| Formula | Symmetry | System | Theory | Remark | Result |
|---|---|---|---|---|---|
| Hf6P2As | P-62m | - | HISS+SOC | - | density of states within about 0.2 eV of the Fermi energy 0.474 states/eV per atom |
| trigonal CoAgSn₂ | #164 | - | r2SCAN | - | density of states within about 0.2 eV of the Fermi energy 0.611 states/eV per atom; average electron speed at the Fermi level 5.785 10⁵ m/s |
| tetragonal TaMn₂Ga | #123 | under biaxial strain of +2.4% in the (001) plane | r2SCAN | doubtful: it relaxed to a cell whose proportions differ from the given one's by over 8% | density of states within about 0.2 eV of the Fermi energy 0.581 states/eV per atom; average electron speed at the Fermi level 3.336 10⁵ m/s; spin polarization near E_F 39.86 %; max. atomic spin moment m_s 2.714 μ_B; strain energy E_s -4.855 meV per atom; average in-plane stress (tensile positive) -1.220 GPa |
| rhombohedral BaAgAl₂ | #166 | - | r2SCAN | - | density of states within about 0.2 eV of the Fermi energy 0.739 states/eV per atom; average electron speed at the Fermi level 4.377 10⁵ m/s |
| rhombohedral Sr₂CuGa | #160 | - | PBEsol | - | density of states within about 0.2 eV of the Fermi energy 0.836 states/eV per atom; average electron speed at the Fermi level 3.006 10⁵ m/s |
| tetragonal Mg₅NiIn | #123 | - | LDA | - | density of states within about 0.2 eV of the Fermi energy 0.399 states/eV per atom |
| HfTiMoPd | P4mm | - | PBEsol | - | density of states within about 0.2 eV of the Fermi energy 0.651 states/eV per atom; average electron speed at the Fermi level 3.688 10⁵ m/s |
| tetragonal La₂Zn₅Sn₃ | #115 | - | LDA | - | density of states within about 0.2 eV of the Fermi energy 0.293 states/eV per atom |
| cubic ReFe₂Al | #216 | in the unit cell of MnFe₂Al | r2SCAN-L | - | density of states within about 0.2 eV of the Fermi energy 1.042 states/eV per atom; average electron speed at the Fermi level 2.239 10⁵ m/s; spin polarization near E_F 20.46 %; max. atomic spin moment m_s 2.035 μ_B |
| rhombohedral Zn₃Al₄Ga | #166 | [11̄00]–[112̄0] shear strain: +3.6% | r2SCAN+D3(BJ)+SOC | - | density of states within about 0.2 eV of the Fermi energy 0.324 states/eV per atom; strain energy E_s 1.468 meV per atom; shearing stress (τ) 0.848 GPa |
| tetragonal YAu₄Hg₂ | #139 | - | PBEsol | - | density of states within about 0.2 eV of the Fermi energy 0.409 states/eV per atom |
| 1T-PdSe₂ | #164 | uniaxial strain ε = +1% along [11̄00] | WC | - | density of states within about 0.2 eV of the Fermi energy 0.421 states/eV per atom; average electron speed at the Fermi level 5.735 10⁵ m/s; strain energy E_s 0.762 meV per atom; uniaxial tensile stress (negative in compression) 0.826 GPa |
| monoclinic Mg₂Ge₃ | #12 | - | rSCAN | doubtful | density of states within about 0.2 eV of the Fermi energy 0.315 states/eV per atom |
| MgScPt2Ga2 | P-3m1 | - | LDA | - | density of states within about 0.2 eV of the Fermi energy 0.442 states/eV per atom |
| Au4SrAs2 | R-3m | - | r2SCAN | - | density of states within about 0.2 eV of the Fermi energy 0.178 states/eV per atom |
| Pd4Ag5 | C2/m | +0.75% biaxial strain in the (001) plane | MS0 | - | density of states within about 0.2 eV of the Fermi energy 0.391 states/eV per atom |
| Y4P3Bi | Cmmm | - | PBEsol | - | density of states within about 0.2 eV of the Fermi energy 0.136 states/eV per atom |
| monoclinic PbMoSe₃Te | #6 | - | r2SCAN+rVV10 | - | density of states within about 0.2 eV of the Fermi energy 0.593 states/eV per atom |
| tetragonal LaOs₂Hg₂C | #123 | in the unit cell of LaOs₂Zn₂C | PBEsol | - | density of states within about 0.2 eV of the Fermi energy 0.482 states/eV per atom |
| orthorhombic HfNb₂Ga₄ | #71 | - | PBEsol | - | density of states within about 0.2 eV of the Fermi energy 0.263 states/eV per atom |
| cubic Ti₆Ga₂N | #225 | - | PBEsol | - | density of states within about 0.2 eV of the Fermi energy 1.343 states/eV per atom |
| tetragonal Nb₂MoRu₄Ag | #123 | under biaxial strain of -2% in the (001) plane | LDA (VWN) | - | density of states within about 0.2 eV of the Fermi energy 0.828 states/eV per atom |
| rhombohedral Sn₃Cd₂SeTe₄ | #160 | - | PBEsol | - | density of states within about 0.2 eV of the Fermi energy 0.104 states/eV per atom |
| trigonal Mn₂Rh₃Sb | #164 | - | HSE06 | - | density of states within about 0.2 eV of the Fermi energy 0.218 states/eV per atom; spin polarization near E_F 73.66 %; max. atomic spin moment m_s 4.187 μ_B |